Computed values

Crystal & System & Theory & Remark & NQCC C_Q for ¹⁷O [MHz] & Quadrupolar asymmetry parameter η$_Q$ \\
\hline
a-InGaZnO$_4$ cooled at a rate of 270 × 10¹² K/s & O atom (bonded to 3 In and 1 Zn; 3.90 Å from the defect) at interstitial H (charge +1; as a hydroxyl; nearest metals Zn at 2.6 Å, Zn at 2.6 Å, Zn at 2.7 Å, In at 2.9 Å and Ga at 3.1 Å) & r2SCAN & such values missed their lab check; a learned potential made the glass & -3.11 & 0.23 \\